First-principles data

With DFT-PBEsol, we obtain for AgCu(110) (No. 123) (8.2 Å film) (remark: doubtful) a density of states within about 0.2 eV of the Fermi energy of 0.351 states/eV per atom. Calculations on the (11-20) surface of CdHg3Te4 (R3m) (11.5 Å film) with HISS yield an electron affinity χ of 4.2 eV. With DFT-PBEsol, we obtain for SrCa5Ir2O12 (No. 1) (remark: doubtful) a heat of formation of -2.2 eV/atom. Calculations on CaPdMnGe2(100) (No. 119) (4.1 Å film) with PBEsol+SOC (remark: doubtful: it includes the strain energy of another functional's geometry) yield a surface formation energy of 1.2 J m⁻².